r2SCAN with HSE06 band edges run on largely disordered ZnZr in contact with a-Al2O3, interfacial oxygen 4.5 nm⁻² (remark: a learned potential made the glass; doubtful) finished: hole barrier = 4.781 eV
HSE06 + spin-orbit coupling run on AlSb/In0.9375Al0.0625As on GaSb(001) finished: electron barrier from the first layer into the second = -1.316 eV, hole barrier from the first layer into the second = 0.219 eV, computed first layer's gap = 1.456 eV, computed second layer's gap = 0.359 eV
r2SCAN+rVV10 run on P41212 Ti5Si4(100) on I41/amd LuVO4(100) (remark: this method failed a lab check: work of separation) finished: work of separation = 1.70 J/m²
r2SCAN with HSE06 band edges run on film of TaNi3 on AlN(0001) (remark: this method failed its lab check) finished: electron barrier = 2.92 eV, hole barrier = 2.69 eV
DFT-r2SCAN run on Si(001)/PtSi(001) heterointerface with Ge atoms occupying Si sites, 0.84×10¹⁴ atoms/cm² (remark: an idealized interface; this method failed its lab check) finished: energy relative to the main interface site (in place of Si, in the interior of Si) = 0.12 eV, energy relative to the main interface site (in place of Si, in the seventh atomic layer of Si) = 0.12 eV, energy relative to the main interface site (in place of Si, in the third atomic layer of Si) = 0.07 eV, energy relative to the main interface site (in place of Si, in the second atomic layer of Si) = 0.02 eV, energy relative to the main interface site (in place of Si, in the first atomic layer of Si) = 0.00 eV, energy relative to the main interface site (in place of Si, in the interior of PtSi) = 0.58 eV
r2SCAN with HSE06 band edges run on film of Zr2Ga on BeTe(001) (remark: this method failed its lab check) finished: electron barrier = 1.75 eV, hole barrier = 0.66 eV
r2SCAN+rVV10 run on In(101) on a fluorite-structured CdF2(110) substrate (remark: this method failed a lab check: a work of adhesion's change between two substrates) finished: work of separation = 0.87 J/m², work of adhesion (at most twice the metal's surface energy) = 0.87 J/m²
DFT-r2SCAN run on NiGe(001) on Ge(001) (remark: an idealized interface; this method failed its lab check) finished: electron barrier = 0.38 eV, hole barrier = -0.03 eV
r2SCAN+rVV10 run on Ru(0001) on a TiO2(101) (rutile type) substrate (remark: this method failed a lab check: a work of adhesion's change between two substrates) finished: work of separation = 1.74 J/m², work of adhesion (at most twice the metal's surface energy) = 1.74 J/m², contact angle = 118 degrees
a dielectric-dependent hybrid + spin-orbit coupling run on interface of Bi0.5Y0.5LuO3 with SrZrO3 on a (001) Bi0.5Y0.5LuO3 substrate (remark: this method failed a lab check: barrier for electrons) finished: electron barrier from the first layer into the second = 0.442 eV
DFT-HSE06 run on I-42d AgInS2(101) on I-42d AgInSe2(101) (remark: not checked against measurements) finished: valence offset (film less substrate) = -0.37 eV, conduction offset (film less substrate) = 0.20 eV
r2SCAN+rVV10 run on film of Y2BiO2(103) on hexagonal BN(0001) finished: shortest distance across = 2.94 Å, interface dipole = 0.36 eV